| Crystal | Symmetry | System | Method | Remark | Average volume per atom [Å3/atom] |
|---|---|---|---|---|---|
| ZrSeTe | C2/m | -0.8% uniaxial strain along [100] | rVV10 | - | 28.8 |
| B8 aluminium phosphide | - | - | vdW-DF3-opt2 | - | 16.3 |
| CuAl5O8 | F-43m | - | r²SCAN | - | 9.2 |
| CaGa2Li2Sc | P-3m1 | - | GGA-PBEsol | - | 20.1 |
| Cl3FPd | Cm | - | r²SCAN | - | 20.3 |
| Be3HgSe3Te | P3m1 | - | PET-OMat-S (machine-learned potential) | - | 21.5 |
| GaIrRuV | F-43m | - | r²SCAN | - | 13.6 |
| AsBaCaF | P4/nmm | - | SevenNet-l3i5+D3(BJ) (machine-learned potential) | - | 26.9 |
| dihafnium nitride (Hf2N) | I4_1/amd | - | HSE12s | - | 15.6 |
| MgYSc2O | P4/mmm | - | r²SCAN | - | 19.5 |
| dititanium oxide (Ti2O) | P4_2/mnm | - | r²SCAN | - | 12.2 |
| AuPt2Zn | I-4m2 | - | HSE | - | 15.5 |
| ZnTi2Mo | P4/mmm | - | LDA | - | 14.8 |
| AsCo2S2Sb | P2_1 | - | HSE | - | 15.3 |
| CMgSc2 | R-3m | - | HSE12s | - | 19.3 |
| Ba4Mg | I4/m | - | r²SCAN | - | 56.2 |
| GeVW | I4mm | - | GGA-PBEsol | - | 14.2 |
| CuNiV | P-6m2 | - | optB86b-vdW | - | 11.8 |
| As4Cu3ReV4 | I4mm | - | PET-MAD-S 1.6 (machine-learned potential) | - | 14.3 |
| Nb2Ni3Co | R-3m | - | r²SCAN | - | 12.6 |
| AlCo3V2 | P4/mmm | - | r²SCAN | - | 11.9 |
| ordered InP0.5As0.25Sb0.25 | P3m1 | - | r²SCAN | - | 28.7 |
| ordered ZrIn0.5Al0.5 | P4/mmm | - | SG4 | - | 20.1 |
| Cl2F2Mn | P2/c | at 4.5 GPa | r2SCAN+rVV10 | - | 15.5 |
| Lu3MgO | Pm-3m | ε_biax = +3% in the (111) plane | r²SCAN | - | 21.6 |
| HfNbS6Sn | R3 | - | rVV10 | - | 22.9 |
| BeGeNa2SSe3 | P1 | ε_biax = +0.75% in the (001) plane | GGA-PBEsol | - | 23.1 |
| Cd2SiGeP2Bi2 | C2 | - | HISS | - | 26.7 |
| GaOZr2 | Cm | - | MACE-MPA-0 (machine-learned potential) | doubtful: it relaxed to a cell whose proportions differ from the given one's by over 8% | 16.4 |
| AgAuAl2O4 | P-6m2 | 1 + 1 superlattice | r²SCAN | - | 11.1 |
| LuAlNb2O8 | Cm | - | GGA-PBEsol | - | 13.3 |
| CdCsKO2 | C2/m | - | HSE | - | 22.2 |